kesterite Ag2ZnSiS4, biaxially strained by -1.5% in the (001) plane
functional: DFT (PBEsol)
computed smallest direct gap: 1.688 eV
measured: unstrained Ag2ZnSiS4 (Pc): optical gap 3.28 eV

ZnSnCl6 [No. 149]
functional: mTASK
remark: doubtful
hole mass (harmonic mean over directions): 1.276 m_e

In3BN2P2 [No. 156]
functional: TPSS
density of states within about 0.2 eV of the Fermi level: 0.094 states/eV per atom

Ag2Bi2ZrO4Se2 [No. 139], (001) biaxial strain, ε∥ = +1.5%, ε⊥ = 0
functional: DFT (PBEsol)
hole mass (harmonic mean over directions): 0.608 m_e
median energy of the optical transitions: 3.798 eV
energy relative to the unstrained cell: 6.552 meV/atom
mean in-plane stress, positive in tension: 4.430 GPa

TiPtGe [No. 215]
functional: r2SCAN meta-GGA
formation energy: -0.65 eV/atom

PtNb2Se6 [No. 12], pressurized to 2 GPa
functional: r2SCAN+rVV10
volume: 21.2 Å³/atom

Fe2Co2Al3Si [No. 123], uniaxial strain ∥ [001]: -1%
functional: DFT (PBEsol)
volume: 11.1 Å³/atom

CoNiAl2 [No. 225]
functional: r2SCAN meta-GGA
density of states within about 0.2 eV of the Fermi level: 0.217 states/eV per atom
spin polarisation near the Fermi level: 38.53 %
largest spin moment on one atom: 1.103 μB

Mn7Pd9 [No. 139]
functional: HSE06 hybrid DFT
computed band gap: 0.00 eV

C7H5Br2NO2 [No. 2], uniaxial strain ∥ [001]: -2%
functional: optB88-vdW
computed band gap: 2.67 eV

RuCrSb2 [No. 26], +−+− spin arrangement
functional: r2SCAN meta-GGA
net magnetic moment: 0.00 μB/atom

FeMn3Pd3 [No. 8]
functional: PET-OMat-S (machine-learned potential)
remark: not the ground state
formation energy: -0.02 eV/atom

La4PdPS2 [No. 10]
functional: HSE06 hybrid DFT
density of states within about 0.2 eV of the Fermi level: 0.402 states/eV per atom

Ta7W [No. 166]
functional: SevenNet-l3i5 (machine-learned potential)
bulk modulus: 209 GPa

Ge6Se5Te [No. 12]
functional: LAK
remark: doubtful: it includes the strain energy of another functional's geometry
formation energy: 0.01 eV/atom

ordered In0.25Ga0.75Sb0.5As0.5 [No. 156], uniaxial strain ∥ [1-100]: +2.4%
functional: PET-MAD-S 1.6 (machine-learned potential)
volume: 27.6 Å³/atom

ZrMo5 [No. 65]
functional: r2SCAN meta-GGA
volume: 16.4 Å³/atom

Cs2AuRhF6 [Fm-3m], on the lattice of Cs2AgRhF6
functional: DD-r2SCANH
computed smallest direct gap: 3.921 eV
median energy of the optical transitions: 11.21 eV

Ag2InF5 [Cmcm], -0.5% biaxial strain in the (010) plane
functional: DFT (PBEsol)
hole mass (harmonic mean over directions): 3.067 m_e

YbCl2 [Pnnm], on the lattice of YbBr2
functional: MS-PBEl
remark: 4f levels left out
computed band gap: 5.56 eV

Y4P3Bi [No. 65]
functional: PET-OMat-S (machine-learned potential)
remark: without LO-TO splitting
highest zone-center phonon frequency: 285 cm-1

K2S3 [No. 36]
functional: HSE06 hybrid DFT
computed band gap: 2.27 eV

Mo2Co5NiAl4 [No. 139]
functional: DFT (PBEsol)
lowest optical phonon at the zone centre (negative if imaginary): 141.7 cm⁻¹

Ga2BP2As [No. 119]
functional: PET-OMat-S (machine-learned potential)
bulk modulus: 90 GPa

LaBi [No. 225]
functional: DFT-LDA
computed band gap: 0.00 eV
measured: band gap 0 eV (NaCl type, a metal, no gap)

Ga2Mg5Bi [No. 139], biaxially strained by -0.8% in the (001) plane
functional: DFT-LDA
density of states within about 0.2 eV of the Fermi level: 0.404 states/eV per atom

Zr4Pt2NiPd [No. 1], ordered P1 structure with 67% unlike-atom pairs
functional: r2SCAN meta-GGA
density: 10.33 g/cm³
mean distance to the nearest neighbour: 2.736 Å
lattice constant a: 6.906 Å
lattice constant b: 7.692 Å
lattice constant c: 9.387 Å

CaBiSe2Br [No. 12], biaxially strained by -1.5% in the (001) plane
functional: r2SCAN meta-GGA
mean electron effective mass: 0.33 m_e

Pt3Cu4 [No. 160]
functional: WC
density of states within about 0.2 eV of the Fermi level: 0.509 states/eV per atom

Mg4NiPtS8 [C2/m], +1.6% uniaxial strain along [100]
functional: r2SCAN meta-GGA
remark: doubtful: the average over energy may be far from the value at the Fermi level itself, and can even change the other way
density of states within about 0.4 eV of the Fermi level: 0.315 states/eV per atom

body-centered cubic Ag3PO4, biaxially strained by +2.25% in the (001) plane
functional: revTPSS
median energy of the optical transitions: 6.401 eV

SnZnS2 [No. 156]
functional: rev-vdW-DF2
formation energy: -0.59 eV/atom